Computed values

* Pd6AuSn2 (space group C2/m): r2SCAN interband ε2 (0.5 eV) 63, interband ε2 (0.75 eV) 48, interband ε2 (1 eV) 24, interband ε2 (1.25 eV) 15, interband ε2 (1.5 eV) 13, interband ε2 (2 eV) 11
* tetragonal Ga5RuZr (space group P4/mmm, No. 123): r2SCAN bulk modulus 120 GPa
* tetragonal As4Ca2CuPd3 (space group P-4m2, No. 115): r2SCAN quadrupole coupling size (Cu) 1.68 MHz, highest NQR line (Cu) 0.838 MHz
* C20H16N4O16Pr2 (space group P-1): r²SCAN+rVV10 (remark: 4f levels left out) computed least direct gap slope with log volume 0.57 eV, hydrostatic bulk modulus 33.8 GPa
* orthorhombic strontium trisulfide (SrS3) (space group Aea2, No. 41): r²SCAN+rVV10 shifted to the HSE06 gap refractive index at long wavelengths 2.25, electronic permittivity 5.05, refractive index at 589 nm 2.40, birefringence at long wavelengths 0.118, birefringence at 589 nm 0.116, onset of direct absorption at 1 per μm 2.45 eV
* monoclinic AuNiSn4 (space group P21/c, No. 14): r2SCAN energy of formation 0.0 eV per atom
* YNi4Ga8 (space group I4/mmm): r2SCAN unscreened plasma energy of free electrons 4.58 eV, least unscreened plasma energy over polarisations 4.14 eV, lowest plasmon 15.29 eV, sunlight absorbed by an opaque piece 41 %, daylight through a 10 nm film 22 %, width of hyperbolic range 0.00 eV
* monoclinic AuBrCl2K (space group C2/m, No. 12): r²SCAN+rVV10 mean Bader charge (K) 0.88 e, mean Bader charge (Au) 0.51 e, mean Bader charge (Br) -0.47 e, mean Bader charge (Cl) -0.46 e
* monoclinic AgSi2Sr2 (space group C2/m, No. 12): r2SCAN field gradient Vzz (Ag) 18.6 ×10²¹ V/m², field gradient's asymmetry (Ag) 0.13
* orthorhombic C4H6N4O2 (space group Cmcm, No. 63): r²SCAN+rVV10 mean Bader basin volume (C) 5.0 Å³, mean Bader basin volume (H) 3.5 Å³, mean Bader basin volume (O) 16.9 Å³, mean Bader basin volume (N) 13.9 Å³
* YMgSb (space group I4/mmm): r²SCAN+rVV10 states at the Fermi level 0.34 per eV per atom
* C6H8KN5O2 (space group C2/c): r²SCAN+rVV10 hole mass (along c) 7.8 m_e, hole mass (along b) 22 m_e
* tetragonal Fe3RuTa4 (space group P4/mmm, No. 123): r2SCAN net moment 0.5 μB per atom
* LaScO3 (space group P63/mmc): r²SCAN+SOC valence spin splitting 0.00 meV, valence spin splitting coefficient α 0.00 eV Å, conduction spin splitting 0.00 meV, conduction spin splitting coefficient α 0.00 eV Å
* orthorhombic F5Fe4O3 (space group Imm2, No. 44): r²SCAN+U shifted to the HSE06 gap refractive index at long wavelengths 2.01, electronic permittivity 4.06, refractive index at 589 nm 2.03, birefringence at long wavelengths 0.419, birefringence at 589 nm 0.483, onset of direct absorption at 1 per μm 1.57 eV
* monoclinic Ba3LaO9Pu2 (space group C2/m, No. 12): r2SCAN energy of formation -3.3 eV per atom
* monoclinic Ag3Mg2 (space group C2/m, No. 12): r2SCAN colour CIELAB (L*) 84, colour CIELAB (a*) 3, colour CIELAB (b*) -5, colour CIELAB (C*) 6
* orthorhombic MnNa2Se2 (space group Ibam, No. 72): r²SCAN+rVV10 quadrupole coupling size (Mn) 13.5 MHz, highest NQR line (Mn) 3.97 MHz, field gradient Vzz (Se) -7.65 ×10²¹ V/m², field gradient's asymmetry (Se) 0.50
* CaAu3InAl (space group C2/c): r2SCAN colour CIELAB (L*) 87, colour CIELAB (a*) 0.00, colour CIELAB (b*) 2, colour CIELAB (C*) 2
* orthorhombic CuO5Se (space group P212121, No. 19): r2SCAN mean electron mass 7.50 electron masses
* ScP2S6 (space group R3): r²SCAN+rVV10 mean Bader charge (Sc) 1.87 e, mean Bader charge (P) 1.43 e, mean Bader charge (S) -0.79 e
* triclinic BaCu2P2S6 (space group P-1, No. 2): r2SCAN elastic constant (C45) -2.0 GPa, elastic constant (C46) -1.4 GPa, elastic constant (C56) -2.7 GPa
* Pd8PtGe2 (space group C2/m): r2SCAN plasma frequency 4.11 eV, rms Fermi velocity 4.32 ×10⁵ m/s, resistivity times mean free path 14.2 ×10⁻¹⁶ Ω m², lowest plasma frequency 3.51 eV, highest plasma frequency 4.40 eV, resistivity times mean free path along best axis 12.3 ×10⁻¹⁶ Ω m²
* C20H24CoN14O4 (space group P-1): r²SCAN+rVV10 energy above hull 216 meV/atom, cohesive energy 4.81 eV/atom, density 1.66 g/cm³
* monoclinic F4OZn3 (space group Cc, No. 9): r2SCAN electrons per atom (filled shells, Zn 3d) 9.9, band centre from the valence band top (filled shells, Zn 3d) -4.34 eV, electrons per atom (filled shells, O 2p) 5.4, band centre from the valence band top (filled shells, O 2p) -1.57 eV, electrons per atom (filled shells, F 2p) 5.8, band centre from the valence band top (filled shells, F 2p) -4.44 eV
* LaYMg2Ag4 (space group R-3m): r2SCAN field gradient Vzz (La) -3.51 ×10²¹ V/m², field gradient's asymmetry (La) 0.00, quadrupole coupling size (La) 17.5 MHz, highest NQR line (La) 3.74 MHz, field gradient Vzz (Y) -1.98 ×10²¹ V/m², field gradient's asymmetry (Y) 0.00
* C16H20CaO12P2 (space group P-1): r²SCAN+rVV10 shifted to the HSE06 gap refractive index at 589 nm (at 51° from a) 1.53, refractive index at 589 nm (at 29° from b) 1.81, refractive index at 589 nm (at 41° from a) 1.86
* ZrAuAl (space group F-43m): r2SCAN energy above hull 28 meV/atom, cohesive energy 4.90 eV/atom, density 8.40 g/cm³, formation energy with spin-orbit coupling -0.709 eV/atom
* ZrTaSn (space group P4/nmm): r2SCAN states at the Fermi level 0.45 per eV per atom
* orthorhombic AlV6Zn (space group Amm2, No. 38): r2SCAN (remark: metallic, and in good metals electrons carry most of the heat) electronic thermal conductivity by Wiedemann Franz at 300 K 7.2 W/(m K), bulk over shear modulus 2.11, longitudinal sound speed 6.14 km/s, transverse sound speed 3.31 km/s, mean sound speed 3.69 km/s, Debye temperature 456 K, minimum lattice thermal conductivity 1.2 W/(m K)
* Sc2In3Ga3 (space group Pmmm): r2SCAN plasma frequency 5.83 eV, rms Fermi velocity 7.97 ×10⁵ m/s, resistivity times mean free path 12.7 ×10⁻¹⁶ Ω m², lowest plasma frequency 5.54 eV, highest plasma frequency 6.22 eV, resistivity times mean free path along best axis 11.2 ×10⁻¹⁶ Ω m²
* tetragonal AgCaMgY (space group P4mm, No. 99): r2SCAN field gradient Vzz (Ca) -0.49 ×10²¹ V/m², field gradient's asymmetry (Ca) 0.00, quadrupole coupling size (Ca) 0.488 MHz, highest NQR line (Ca) 0.105 MHz, field gradient Vzz (Y) 2.13 ×10²¹ V/m², field gradient's asymmetry (Y) 0.00